Q: What does transition-state theory on PBE0-D3(BJ) on r2SCAN+rVV10 geometries give for one Ne atom in a-SiC:H with 42 at.% H (modeled as Si40C44H60) (remark: not checked against measurements; the glass is a bond-switching model; uncertain by an order of magnitude or more; a real film may be far more permeable)?
A: The median log10 gas permeability over 5 cells (mol·m⁻¹·s⁻¹·Pa⁻¹, dilute limit, 25 °C) is -29.3, the median log10 gas permeability over 5 cells (mol·m⁻¹·s⁻¹·Pa⁻¹, dilute limit, 200 °C) is -23.6 and the median log10 gas permeability over 5 cells (mol·m⁻¹·s⁻¹·Pa⁻¹, dilute limit, 400 °C) is -20.7.

Q: What does HSE give for an N dangling bond (backed by three Ga) with added H near the interface of Al2O3 on GaN(0001) (d = 1.3 Å into GaN, interface 2: N-polar GaN(000-1)/Al2O3) (remark: one site in one model; a lower structure may be missing; not checked against measurements)?
A: The reaction energy ΔE of passivation by atom exchange with H2 molecules, for a Fermi level in the middle of the GaN band gap (ΔE < 0 if exothermic) is -2.46 eV.